DFT results

Crystal & System & Functional & Remark & Result \\
\hline
oxygen vacancy near the a-Al$_2$O$_3$/a-InGaZn$_4$O$_7$ interface & at a depth of 3.7 Å in amorphous InGaZn$_4$O$_7$ from interface 1, with 1 In and 3 Zn nearest neighbors & HSE06 & one site in one model; one charge is only metastable; the glass itself may hold the carrier; not converged with the cell's size; a lower structure may be missing; this method missed its lab check & +2/+1 trap level above the valence band edge of amorphous InGaZn$_4$O$_7$ 2.48 eV; thermodynamic transition level (+2/+1), energy below the conduction band minimum of amorphous InGaZn$_4$O$_7$ 0.00 eV; +2/+1 trap level above the valence band edge of amorphous Al$_2$O$_3$ 2.23 eV; thermodynamic transition level (+2/+1), energy below the conduction band minimum of amorphous Al$_2$O$_3$ 3.21 eV \\
O vacancy with 2 added H atoms near the amorphous HfO$_2$/amorphous InGaZn$_4$O$_7$ interface & 1.8 Å into the a-InGaZn$_4$O$_7$ from interface 1 & TASK & one site in one model; a metastable level in HSE06; the glass itself may hold the carrier; the same calculation in HSE06 missed its lab check & +1/0 trap level above the valence band edge of amorphous InGaZn$_4$O$_7$ 1.97 eV \\